{"compound": "ordered W0.75Mo0.25Se2", "space_group": "No. 187", "method": "HSE06 + spin-orbit coupling", "a-axis Seebeck coefficient αa (undoped, T = 900 K) [μV K⁻¹]": -1, "Seebeck coefficient along c at zero doping and T = 600 K [μV K⁻¹]": -679, "Seebeck coefficient along c at zero doping and T = 900 K [μV K⁻¹]": -417}
{"compound": "Li2BaCd2Ge2", "space_group": "R-3m", "method": "r2SCAN + spin-orbit coupling", "remark": "The undoped crystal's own electrons and holes change the coefficient by 10 μV/K or more up to 10²¹ per cm³ at 300 K, up to 10²¹ at 600 K and up to 10²¹ at 900 K, and the second set's often at heavier doping and lower temperature too. Those values, of which some even have their sign reversed, hang on the overlap, and on giving electrons and holes the same relaxation time. r2SCAN can close a real gap. HSE06 gives these bands no gap", "a-axis Seebeck coefficient αa (undoped, T = 300 K) [μV K⁻¹]": -2, "a-axis Seebeck coefficient αa (undoped, T = 600 K) [μV K⁻¹]": -2, "a-axis Seebeck coefficient αa (undoped, T = 900 K) [μV K⁻¹]": 3}